First-principles data

According to GGA-PBEsol, ScNb2O6 (P21) has a formation energy from the elements of -3.0 eV atom⁻¹.
At the DFT-LDA level, HgCoS2 (P63/mmc) (remark: doubtful: it includes the strain energy of another functional's geometry) shows a formation energy from the elements of -0.4 eV atom⁻¹.
According to MACE-MPA-0 (machine-learned potential), YFeIrSi2 (I-4m2) has a formation energy from the elements of -0.9 eV atom⁻¹.
At the optB88-vdW level, Zr3Pd2Cu (Cmmm) shows a formation energy from the elements of -0.5 eV atom⁻¹.
According to r²SCAN, VMnFeAl (F-43m) (remark: doubtful) has a formation energy from the elements of -0.3 eV atom⁻¹.
According to r²SCAN, Co11Si5 (Pm-3m) has a formation energy from the elements of -0.3 eV atom⁻¹.
At the DFT-LDA level, TaMoRuIr5 (Pmm2) (remark: doubtful: it includes the strain energy of another functional's geometry) shows a formation energy from the elements of -0.5 eV atom⁻¹.
According to r²SCAN, Zr12Al5TlN6 (P-62m) has a formation energy from the elements of -1.2 eV atom⁻¹.